First-principles data

compound  symmetry  theory  remark  net magnetic moment μ [μB/atom]
Ge₂O₇Tl₂  Fd3̄m  r²SCAN  -  0.00
Pd₂RhSbTe₂  Pnma  PBEsol  -  0.00
Sc7Zr11HgB34Bi  P3m1  r²SCAN  -  0.00
BaNd₁₈Te₂₁  P6̄2m  r2SCAN+rVV10  4f moments left out  0.00
BaIPt  Pnma  r2SCAN+rVV10  -  0.00
CaGaLi₂LuMgN₄  P2₁/m  r²SCAN  -  0.00
Ca₁₁Ga₂Mg₂₁Na₂O₃₆  P3m1  PBE0  -  0.00
Ba₆Cu₅Ge₄Li₅MgS₂₄Si₂  P2  r²SCAN  -  0.00
GeS  Pm  r2SCAN+rVV10  -  0.00
InMoNO₅Sr₂  Cmc2₁  r²SCAN  -  0.00
delafossite AlAuO₂  R3̄m  r²SCAN  -  0.00
MgO₄Ti₂  Cmcm  PBEsol  -  0.00
NaSr2SbTe  P4/nmm  r2SCAN+rVV10  -  0.00
C₄Hf₃W  Pm3̄m  r²SCAN  -  0.00
RbSiTe2  I-42m  r²SCAN  -  0.00
O₂₀Sn₃Ta₇  C2/c  r²SCAN  the magnetic order is undecided  0.03
Lu2Zr3S9  R-3m  r2SCAN+rVV10  -  0.00
S₃Se₄Ta₁₇  P4mm  r²SCAN  -  0.00
Ir₅Si₃  Pbam  MS2  -  0.00
Gd₃N₁₁Si₆  P4bm  r2SCAN+rVV10  the magnetic order is undecided  0.35
AgO₃Sb  Cmcm  SCAN  -  0.00
CaInSe₈Y₃Zn  Pmn2₁  r2SCAN+rVV10  -  0.00
CaMg2P2  P-3m1  HSE06  -  0.00
Cd₃GeS₆Sr  Cc  r²SCAN  -  0.00